We ran RPBE on r²SCAN geometries on migration of the Ge interstitial in molybdenum monophosphide (space group P-6m2) (remark: not checked against measurements) and found that its activation energy for migration within the (001) plane is 1.50 eV, its activation energy for migration in three dimensions is 1.53 eV, its transition-state solution energy of Ge, highest saddle, vs. elemental bulk Ge is 7.11 eV, its energy cost of the true interstitial over the most stable form, where it replaces a host atom on its site is 1.06 eV and its E_m for the direct interstitial mechanism, solute never residing on a host site is 0.47 eV.